Within r2SCAN meta-GGA, BaCu2Zn (R-3m) is found to have an unscreened Drude ħω_p of 5.14 eV, a minimum principal-axis bare plasma energy ħω_p,min of 3.19 eV, a lowest plasmon energy of 7.66 eV, a localised surface plasmon Q factor (−ε<sub>1</sub>/ε<sub>2</sub>) for 633 nm light of 0.80, a solar absorptance of an opaque sample of 36 % and a T<sub>vis</sub> of a 10 nm film of 43 %.
LiAmO<sub>2</sub> (Pnma, orthorhombic) was studied in r2SCAN meta-GGA, where its NN Li–O separation equals 1.89 Å and its NN Am–O separation equals 2.29 Å.
Ti8Au2C3N3 (P-3m1) was studied in r2SCAN meta-GGA, where its hyperbolic bandwidth equals 0.00 eV and its mean imaginary part of the interband dielectric function from 800 to 2500 nm equals 54.
Li4Mn3HfS8 (R-3m) was studied in HSE06 hybrid DFT, where its computed band-gap energy equals 0.0 eV.
Within r2SCAN meta-GGA, Zr<sub>4</sub>AgZn<sub>3</sub> (P4/mmm, tetragonal) is found to have a formation energy per atom of -0.2 eV/atom.
Within r²SCAN+U, Co<sub>6</sub>OF<sub>11</sub> (P1, triclinic) is found to have a volume magnetization μ<sub>0M</sub> of 0.056 T.
Within r2SCAN meta-GGA, Ti<sub>3</sub>PtC (Imma, orthorhombic) is found to have a real part ε<sub>1</sub> of the complex permittivity for 633 nm light of 7.2 and an imaginary dielectric function ε<sub>2</sub>(633 nm) of 17.
CaLa<sub>2</sub>MgCo (P4/mmm, tetragonal) was studied in r2SCAN meta-GGA, where its 11 component of the elastic stiffness tensor in Voigt notation equals 71.7 GPa, its 12 component of the elastic stiffness tensor in Voigt notation equals 22.6 GPa, its 13 component of the elastic stiffness tensor in Voigt notation equals 22.1 GPa, its 33 component of the elastic stiffness tensor in Voigt notation equals 62.2 GPa, its 44 component of the elastic stiffness tensor in Voigt notation equals 18.0 GPa and its 66 component of the elastic stiffness tensor in Voigt notation equals 16.1 GPa.
Within r²SCAN+U, AtNiO6Tl (P312) is found to have a volume magnetization μ<sub>0M</sub> of 0.20 T and a spin polarization P at the Fermi energy of 86 %.
FeZr<sub>6</sub>N<sub>4</sub> (Cmcm, orthorhombic) was studied in r2SCAN meta-GGA, where its N(E<sub>F</sub>) equals 0.38 per eV per atom.
Within r²SCAN+rVV10, C<sub>6</sub>H<sub>12</sub>CaO<sub>12</sub>Zn (C2/c, monoclinic) is found to have a shear modulus of 15.7 GPa, an E-modulus of 40.8 GPa, a transverse contraction ratio of 0.30, a ρ<sub>calc</sub> of 2.23 g cm⁻³, an inverse volume compressibility of 30.3 GPa and an A<sub>U</sub> of 1.5.
Within r2SCAN meta-GGA, Tl<sub>2</sub>Cu<sub>3</sub>PdF<sub>12</sub> (C2, monoclinic) is found to have an E_above_hull of 22 meV/atom, an E<sub>coh</sub> of 3.50 eV/atom, a ρ<sub>calc</sub> of 5.51 g cm⁻³ and a heat of formation with spin-orbit effects included of -1.787 eV/atom.
C<sub>14</sub>H<sub>11</sub>F<sub>6</sub>N<sub>2</sub>OP (P-1, triclinic) was studied in r²SCAN+rVV10, where its electric field gradient (EFG) V<sub>zz</sub> at phosphorus nuclei equals -0.42 ×10²¹ V/m², its EFG asymmetry parameter η at the P site equals 0.80, its electric field gradient (EFG) V<sub>zz</sub> at oxygen nuclei equals -13.8 ×10²¹ V/m², its EFG asymmetry parameter η at the O site equals 0.48, its magnitude of C<sub>Q</sub>(O) equals 8.55 MHz and its highest O NQR frequency equals 2.46 MHz.
Within r2SCAN meta-GGA, PbMgF<sub>4</sub> (Cmc2<sub>1</sub>, orthorhombic) is found to have a NN Mg–F separation of 1.93 Å and a NN Pb–F separation of 2.42 Å.
Within r2SCAN meta-GGA, Heusler ScPd<sub>2</sub>In is found to have a CIE L* of 65, a colour parameter a* of 12, a b* coordinate in CIELAB colour space of 0.00 and a CIELAB chroma of 12.
La12SnGe4S28 (P1) was studied in r2SCAN meta-GGA, where its shear modulus equals 30.0 GPa, its E-modulus equals 77.5 GPa, its transverse contraction ratio equals 0.29, its ρ<sub>calc</sub> equals 4.49 g cm⁻³, its inverse volume compressibility equals 61.7 GPa and its A<sub>U</sub> equals 0.15.
La<sub>4</sub>NiIn (P2<sub>1</sub>/m, monoclinic) was studied in r2SCAN meta-GGA, where its average partial charge on lanthanum by Bader partitioning equals 0.85 e, its average partial charge on nickel by Bader partitioning equals -1.68 e and its average partial charge on indium by Bader partitioning equals -1.71 e.
Ba<sub>2</sub>Au<sub>5</sub>Ga<sub>2</sub> (P4/mmm, tetragonal) was studied in r2SCAN meta-GGA, where its 5d-projected local density of states at the Fermi level per eV per barium atom equals 0.42, its 5d-projected local density of states at the Fermi level per eV per gold atom equals 0.057, its 4s-projected local density of states at the Fermi level per eV per gallium atom equals 0.087 and its 4p-projected local density of states at the Fermi level per eV per gallium atom equals 0.46.
Within r2SCAN meta-GGA, CsK2Au3 (P4/mmm) is found to have a 5p-projected electron count per Cs site in the occupied bands of 6.0, a cesium 5p band centre (filled states only, valence band top at zero) of -9.50 eV, a 3p-projected electron count per K site in the occupied bands of 6.0, a potassium 3p band centre (filled states only, valence band top at zero) of -14.51 eV, a 5d-projected electron count per Au site in the occupied bands of 9.9 and a gold 5d band centre (filled states only, valence band top at zero) of -3.08 eV.
Within r2SCAN meta-GGA, Ca<sub>3</sub>MgIn<sub>2</sub> (Cmmm, orthorhombic) is found to have a 44 component of the elastic stiffness tensor in Voigt notation of 37.8 GPa, a 55 component of the elastic stiffness tensor in Voigt notation of 37.5 GPa and a 66 component of the elastic stiffness tensor in Voigt notation of 7.4 GPa.
K2PtS2 (Immm) was studied in r2SCAN meta-GGA, where its magnitude of C<sub>Q</sub>(S) equals 17.6 MHz and its highest S NQR frequency equals 9.33 MHz.
Within r²SCAN+rVV10, CeCl3·7H2O (P-1) is found to have a band-gap shift per unit pressure of -5.1 meV/GPa, a computed dE_g/d ln V of 0.14 eV, a computed hydrostatic deformation potential of the lowest direct gap (dE/d ln V) of 0.10 eV and an inverse volume compressibility of 26.5 GPa.
Within r2SCAN meta-GGA, DyZn<sub>3</sub> (Pnma, orthorhombic) is found to have a 44 component of the elastic stiffness tensor in Voigt notation of 44.8 GPa, a 55 component of the elastic stiffness tensor in Voigt notation of 48.0 GPa and a 66 component of the elastic stiffness tensor in Voigt notation of 62.8 GPa.
Within r²SCAN+rVV10, Cs<sub>6</sub>H<sub>2</sub>ClF<sub>3</sub> (C2/m, monoclinic) is found to have a m<sub>e</sub>*[010] of 0.67 m_e, an electron effective mass at 19° from [10−1] of 0.84 m_e and an electron effective mass at 22° from [101] of 0.98 m_e.
Within r2SCAN meta-GGA, Pd<sub>2</sub>TeSe<sub>2</sub> (P2<sub>1</sub>/m, monoclinic) is found to have a 4d-projected electron count per Pd site in the occupied bands of 9.1, a normalized first moment of the occupied Pd 4d projected density of states about E<sub>F</sub> of -3.19 eV, a 5s-projected electron count per Te site in the occupied bands of 1.8, a normalized first moment of the occupied Te 5s projected density of states about E<sub>F</sub> of -11.89 eV, a 5p-projected electron count per Te site in the occupied bands of 4.1 and a normalized first moment of the occupied Te 5p projected density of states about E<sub>F</sub> of -3.73 eV.
Within HSE06 hybrid DFT, K<sub>4</sub>IBr<sub>2</sub>Cl (Imma, orthorhombic) is found to have a computed band-gap energy of 5.2 eV.
SrAg6Si2 (P4/mmm) was studied in r2SCAN meta-GGA, where its 4d-projected local density of states at the Fermi level per eV per strontium atom equals 0.31, its 4d-projected local density of states at the Fermi level per eV per silver atom equals 0.046 and its 3p-projected local density of states at the Fermi level per eV per silicon atom equals 0.33.
Within r²SCAN+U, Mn<sub>3</sub>Fe<sub>2</sub>Ti(PO<sub>4</sub>)<sub>6</sub> (P1, triclinic) is found to have an electron density-of-states effective mass of 1.6 m_e, an electron effective density of states (Nc) at room temperature of 4.9e+19 per cm³, a splitting between the lowest CB and the next like-spin CB of 0.15 eV, an exchange splitting between the conduction band minima of the two spin channels of 0.78 eV, a m<sub>h</sub>* (DOS) of 17 m_e and an effective density of states at the valence band edge at room temperature of 1.7e+21 per cm³.
Cs<sub>2</sub>Sr<sub>3</sub>I<sub>8</sub> (C2/m, monoclinic) was studied in r²SCAN+rVV10, where its hole eff. mass (b direction) equals 4.5 m_e and its c-axis hole effective mass equals 10 m_e.
Within r²SCAN+rVV10, Y<sub>5</sub>SnS<sub>5</sub> (C2/m, monoclinic) is found to have an imaginary dielectric function ε<sub>2</sub> (interband only) at 0.5 eV of 6.4, an imaginary dielectric function ε<sub>2</sub> (interband only) at 0.75 eV of 3.5, an imaginary dielectric function ε<sub>2</sub> (interband only) at 1 eV of 2.4, an imaginary dielectric function ε<sub>2</sub> (interband only) at 1.25 eV of 3.0, an imaginary dielectric function ε<sub>2</sub> (interband only) at 1.5 eV of 4.6 and an imaginary dielectric function ε<sub>2</sub> (interband only) at 2 eV of 6.3.
Within r²SCAN+rVV10, RhPBr<sub>2</sub> (P3m1, trigonal) is found to have an incompressibility of 42 GPa.
Within r²SCAN + SOC, VRuRhGa (F-43m, cubic) is found to have a spin magnetisation of 0.21 T.